1. CO2 [Pnma]: r²SCAN+D3(BJ) (remark: doubtful) unit cell dimension a 9.054 angstrom, unit-cell edge length b 5.091 angstrom